Computed values

RPBE run on AlRh (Pm-3m, no. 221), point defect Ru_Al (remark: it's magnetic in only some functionals) finished: Ru defect site moment along the supercell's total magnetic moment = 1.12 μ_B
r2SCAN meta-GGA run on non-crystalline In-Ga oxide of metal composition In:Ga = 1:5, In atom (bonded to 4 O; to 5 O without the defect; 3.18 Å from the defect) at an O vacancy holding two H (charge +2; as one H on metal and a hydroxyl; the missing O was bonded to 1 In and 3 Ga; nearest metals Ga at 1.9 Å, Ga at 2.2 Å, Ga at 2.3 Å, In at 2.5 Å and Ga at 3.6 Å) (remark: not checked against measurements; a learned potential made the glass; without the cell's charged background, about 0.2 eV higher per unit of positive charge; with the core hole its sign may differ) finished: initial-state indium 1s core-electron binding energy minus its mean value in the film without defects = 0.67 eV, defect-induced initial-state shift in the In 1s binding energy of the same atom = 0.25 eV
DD-RSH-CAM run on cadmoselite (CdSe), point defect N_i (remark: a lower state may be missing; spin-orbit coupling matters here, and is left out; a charge may not be stable; this method missed its lab check) finished: trap level E_t − E_v (1+/2+) = 0.16 eV, trap depth E_c − E_t (1+/2+) = 1.94 eV, trap level E_t − E_v (1−/0) = 2.01 eV, trap depth E_c − E_t (1−/0) = 0.09 eV
HSE06 hybrid DFT run on H adatom adjacent to a vacant W site in suspended monolayer 2H-WS2 (remark: not checked against measurements) finished: formation energy when neutral (from H2 gas and bcc W) = 6.88 eV
scalar-relativistic MP2 run on free pair of neutral iron and strontium atoms, lowest electronic state found, relative to the separate atoms (remark: not checked against measurements) finished: E_int at R = 1 Å = 101.5 eV, E_int at R = 1.1 Å = 60.42 eV, E_int at R = 2.2 Å = 0.430 eV, E_int at R = 2.4 Å = 0.209 eV
r²SCAN+rVV10 run on polar orthorhombic (Pca21) ZrO2 with Gd on 6.25% of the cation sites, Ce on 3.12% of the cation sites and compensating vacancies on 1.56% of the O sites, stress-free, one quasi-random Zr29Gd2CeO63 cell, uniform polarization reversal with oxygen crossing the cation planes, through Pbcm finished: average relative displacement of anions and cations on polarization reversal = 0.736 Å, path-averaged dynamical charge of the anion = -2.03 e
HSE06-D3(BJ) run on SiO2(101) (α-cristobalite, 4.9 NH2/nm²), band of the wag of NH2 bonded to Hf and Si (the lower in wavenumber of 2 such; one mode per cell) at the reacting site after the step N-H* + HfCl4 → N-HfCl3* + HCl, 1.6 nm² cell (remark: such values missed their lab check in r2SCAN+rVV10; one of several forms of this termination; the product may have lower forms) finished: wave number (harmonic) = 912 1/cm
HSE06 hybrid DFT run on V_O + H near the interface of a-SiO2 on a-InGaZnO4 (model 2), 1.2 Å into the amorphous InGaZnO4 from interface 1 (remark: one site in one model) finished: total spin magnetic moment (q = +1) = 0.00 μ_B, H–Zn bond length, the shortest bond of the H atom, in charge state +1 = 1.694 Å, partial charge of the hydrogen atom from intrinsic atomic orbitals, charge state +1 = -0.52 e
r²SCAN ΔSCF on r²SCAN+rVV10 geometries run on amorphous Si3N4 with 4.3 NH2 and 4.3 NH per nm², C atom (in C9H10O2Ru; bonded to O and Ru) of reacted RuCpEt(CO)2 (inserted into a surface Si-N bond), coverage 0.86 per nm² (remark: not checked against measurements; one small patch, and a learned potential made the glass; the surface is metastable, as it has a lower form; other products may be lower) finished: core-level C 1s binding-energy shift (relative to C bonded to O and Ru in gaseous RuCpEt(CO)2) = -2.65 eV, initial-state part of the C 1s shift (relative to C bonded to O and Ru in gaseous RuCpEt(CO)2) = -1.54 eV, final-state (screening) part of the C 1s shift (relative to C bonded to O and Ru in gaseous RuCpEt(CO)2) = -1.11 eV
ωB97M-V//ωB97X-D3(BJ) run on the gas-phase dissociation MoO2Cl(OtBu) → MoO2(OtBu) + Cl (remark: not checked against measurements) finished: bond dissociation energy at 0 K = 4.23 eV
PBEsol with a finer k-mesh on r²SCAN+rVV10 geometries run on a shorted capacitor of tetragonal (P4mm) PbTiO3 (001) between SrO-ended SrRuO3(001) electrodes, 9 cation planes thick, ending in TiO2, cubic perovskite SrRuO3 strained to fit the film, abrupt single-domain model, polarity named as it started (remark: the same calculation in HSE06 missed its lab check; the film is so thin that its interfaces distort its middle; the film lost most of its polarization as it relaxed; sensitive to spin) finished: φ_Bn at the interface where P points from the electrode into the film = 0.55 eV, φ_Bn at the interface where P points from the film into the electrode = 0.53 eV, hole SBH at the interface on the tail side of the polarization vector = 0.92 eV, hole injection barrier at the electrode to which the polarization points = 0.95 eV
r²SCAN-D4//ωB97X-D3(BJ) run on the gas-phase dissociative electron attachment e⁻ + Se(SiMe3)Cl → Se(SiMe3)⁻ + Cl (remark: not checked against measurements) finished: 0 K thermochemical threshold energy = 0.22 eV